Crystal, Space group, Case, Theory, Remark, E_vac − E_CBM [eV]
monoclinic ordered Sn₀.₇₅Ge₀.₂₅O, "P2₁, monoclinic", "ultrathin sheet, thickness of 2 layers", rev-vdW-DF2, doubtful, 3.0